DFT results

We ran ωB97X-D3(BJ) on gaseous Ni(dmamp)2⁻ (doublet, anion of: bis(1-dimethylamino-2-methyl-2-propoxo)nickel) and found that its center-to-ligand Ni-O separation is 2.019 Å, its center-to-ligand Ni-N separation is 2.140 Å, its bond angle ∠(N–Ni–N) is 180 °, its smallest ∠(N–Ni–O) is 85 °, its maximum bond angle θ(N-Ni-O) is 95 ° and its bond angle ∠(O–Ni–O) is 179 °. When the reactant complex of the gas-phase protolysis Ni(acac)2 + N2H4 → Ni(NH2NH)(acac) + Hacac (triplet; Hacac: acetylacetone (enol), acac: acetylacetonate) is calculated with ωB97X-D3(BJ), the r(Ni–O) of the scissile bond is 1.99 Å, the MBO of the Ni–O bond that breaks in the reaction is 0.87, the r(H–N) of the scissile bond is 1.02 Å, the MBO of the H–N bond that breaks in the reaction is 0.99, the separation of the nickel and nitrogen atoms between which the reaction forms a bond is 2.11 Å and the Mayer bond order for the nickel–nitrogen bond established in the course of the reaction is 0.43.